First-principles data

At the r2SCAN+rVV10 level, pyrochlore yttrium zirconate (under biaxial strain of -0.8% in the (001) plane) shows an energy relative to the unstrained cell of 1.760 meV/atom and a mean in-plane stress, positive in tension of -2.837 GPa. According to r2SCAN, Ta2WNbS3Te3Se2 [P3m1, No. 156] (-3% (0001) biaxial strain, out-of-plane dimension fixed) (remark: doubtful: it includes the strain energy of another functional's geometry) has an energy relative to the unstrained cell of 18.32 meV/atom. According to r2SCAN, the Ni-Zn-Sn compound NiZnSn2 [P-3m1, No. 164] (under biaxial strain of -2% in the (0001) plane) (remark: doubtful) has an energy relative to the unstrained cell of 8.770 meV/atom. At the PBEsol level, alpha-GeTe [R3m] (+1.2% uniaxial strain along [0001]) shows an energy relative to the unstrained cell of 0.504 meV/atom and a uniaxial stress, positive in tension of 0.554 GPa. At the PBEsol level, the hafnium vanadium nitride Hf2V3N5 [R-3m, No. 166] (under biaxial strain of -0.8% in the (0001) plane) (remark: doubtful) shows an energy relative to the unstrained cell of 1.846 meV/atom. At the RPBE level, BaSiO3 [Amm2] (+1% biaxial strain in the (001) plane) shows an energy relative to the unstrained cell of 1.790 meV/atom and a mean in-plane stress, positive in tension of 2.003 GPa. At the EAM (force field) level, the Fe-Pt-Pd-Ni compound FePtPdNi [P2/m, No. 10] (uniaxial ε_[100] = +4.5%, ε⊥ = 0) shows an energy relative to the unstrained cell of 21.77 meV/atom and a uniaxial stress, positive in tension of 11.52 GPa. At the rigid-ion Morse (force field) level, ordered Ba0.5Sr0.5ZrO3 [P4/mmm, No. 123] (+2.4% [001] uniaxial strain) shows an energy relative to the unstrained cell of 8.544 meV/atom and a uniaxial stress, positive in tension of 7.477 GPa.